DFT results

PET-OMat-S (machine-learned potential) predicts that Nb5Cu [P4/mmm] (remark: without LO-TO splitting) has a maximum zone-center phonon frequency (no LO-TO splitting) of 220 cm⁻¹. DFT-PBEsol gives Hg2Zn3Se2Te3 [#160] (remark: without LO-TO splitting) a maximum zone-center phonon frequency (no LO-TO splitting) of 222 cm⁻¹. DFT-PBEsol gives Ti3MoGa2 [#65] (remark: without LO-TO splitting) a maximum zone-center phonon frequency (no LO-TO splitting) of 318 cm⁻¹. DFT-PBEsol predicts that Mg4In3Ga2 [#12] (remark: without LO-TO splitting) has a maximum zone-center phonon frequency (no LO-TO splitting) of 228 cm⁻¹. PET-OMAD-S+D3(BJ) (machine-learned potential) predicts that Ga2AlAs3 [#5] (remark: without LO-TO splitting) has a maximum zone-center phonon frequency (no LO-TO splitting) of 365 cm⁻¹. SevenNet-0 (machine-learned potential) predicts that RbMgAgTe2 [#119] (remark: without LO-TO splitting) has a maximum zone-center phonon frequency (no LO-TO splitting) of 197 cm⁻¹. PET-OMAD-S+D3(BJ) (machine-learned potential) predicts that YScN2 [#141] (remark: without LO-TO splitting) has a maximum zone-center phonon frequency (no LO-TO splitting) of 506 cm⁻¹. DFT-PBEsol gives NbV2Ga2 [#12] (remark: without LO-TO splitting) a maximum zone-center phonon frequency (no LO-TO splitting) of 284 cm⁻¹. DFT-PBEsol gives TaNb2Co9 [#166] (remark: without LO-TO splitting) a maximum zone-center phonon frequency (no LO-TO splitting) of 297 cm⁻¹. PET-OMat-S (machine-learned potential) predicts that Ta4Ir5Zn [P4/mmm] (remark: without LO-TO splitting) has a maximum zone-center phonon frequency (no LO-TO splitting) of 203 cm⁻¹. DFT-PBEsol predicts that Ba2SrFeO6 [I4/m] (remark: without LO-TO splitting) has a maximum zone-center phonon frequency (no LO-TO splitting) of 706 cm⁻¹. SevenNet-0+D3(BJ) (machine-learned potential) predicts that ZrP2O6F2 [#164] (remark: without LO-TO splitting) has a maximum zone-center phonon frequency (no LO-TO splitting) of 1086 cm⁻¹. DFT-PBEsol gives Mg3Y2Cu [#194] (remark: without LO-TO splitting) a maximum zone-center phonon frequency (no LO-TO splitting) of 343 cm⁻¹. MACE-MPA-0 (machine-learned potential) gives TaNb2CrN2 [#129] (remark: without LO-TO splitting) a maximum zone-center phonon frequency (no LO-TO splitting) of 556 cm⁻¹. PET-MAD-S 1.6 (machine-learned potential) predicts that Fr2Se3 [Cmc21] (remark: without LO-TO splitting) has a maximum zone-center phonon frequency (no LO-TO splitting) of 245 cm⁻¹. DFT-PBEsol predicts that Zr3Fe2Ir [#123] (remark: without LO-TO splitting) has a maximum zone-center phonon frequency (no LO-TO splitting) of 243 cm⁻¹.